DFT results

Task: estimate the r2SCAN result for a Nb$_{3}$Al gate electrode on a-ZrO$_{2}$ (remark: a learned potential made the glass; this method failed a lab check: effective work function on HfO₂).
Answer: gate electrode EWF 3.771 eV

Q: What does r2SCAN give for an AlFe gate electrode on a-HfO$_{2}$ (remark: a learned potential made the glass; this method failed a lab check: effective work function on HfO₂)?
A: The gate electrode EWF is 3.508 eV.

Task: estimate the r2SCAN result for a largely disordered Pt$_{3}$La gate electrode on a-Al$_{2}$O$_{3}$, with 4.5 O/nm² at the interface (remark: a learned potential made the glass; this method failed its lab check).
Answer: gate electrode EWF 4.651 eV

Q: What does r2SCAN give for a NbRu gate electrode on a-SiO$_{2}$ (remark: a learned potential made the glass)?
A: The gate electrode EWF is 4.114 eV and the vacuum WF of the gate electrode with the dielectric removed is 3.992 eV.

Q: What does r2SCAN give for crystalline Cu on amorphous HfSiO4 (remark: a learned potential made the glass; this method failed its lab check)?
A: The gate electrode EWF is 4.870 eV.

Task: estimate the r2SCAN result for TaW on amorphous HfO2 (remark: a learned potential made the glass; this method failed a lab check: effective work function on HfO₂).
Answer: gate electrode EWF 3.825 eV

Task: estimate the r2SCAN result for a largely disordered NbTl gate electrode on a-HfSiO$_{4}$, with 7 O/nm² at the interface (remark: a learned potential made the glass; this method failed its lab check).
Answer: gate electrode EWF 4.705 eV

Q: What does r2SCAN give for an Al$_{3}$Ir gate electrode on a-HfO$_{2}$ (remark: a learned potential made the glass; this method failed a lab check: effective work function on HfO₂)?
A: The gate electrode EWF is 3.551 eV.

Task: estimate the r2SCAN result for a crystalline Cr$_{3}$Au gate electrode on a-ZrO$_{2}$ (remark: a learned potential made the glass; this method failed its lab check).
Answer: gate electrode EWF 4.027 eV

Q: What does r2SCAN give for a crystalline MoScN$_{2}$ gate electrode on a-Al$_{2}$O$_{3}$, with 2 O/nm² at the interface (remark: a learned potential made the glass; this method failed its lab check)?
A: The gate electrode EWF is 5.046 eV.

Task: estimate the r2SCAN result for a largely disordered RuY gate electrode on a-ZrO$_{2}$, with 7 O/nm² at the interface (remark: a learned potential made the glass; this method failed its lab check).
Answer: gate electrode EWF 3.468 eV

Q: What does r2SCAN give for a crystalline AuPt gate electrode on a-Al$_{2}$O$_{3}$, with 2 O/nm² at the interface (remark: a learned potential made the glass; this method failed its lab check)?
A: The gate electrode EWF is 5.879 eV.